DFT results

Task: estimate the DFT-r2SCAN result for P at the S position (P_S) in a sheet of tantalum(IV) sulfide (1 in every 24 substituted) (remark: doubtful).
Answer: ΔE_sub 1.47 eV

Q: What does WC give for the (001) surface of KF [Fm-3m] (5.4 Å film) (remark: doubtful: it includes the strain energy of another functional's geometry)?
A: The E_surf is 0.18 J m⁻².

Q: What does DFT-PBEsol give for CoCdAs [P4/nmm]?
A: The average volume per atom is 16.1 Å^3/atom.

Q: What does DFT-PBE give for a (100)-oriented orthorhombic ordered PdGe0.5Si0.5 surface [Pmn21] (thickness t = 6.9 Å)?
A: The DOS within ~0.2 eV of E_F is 0.371 states/eV per atom.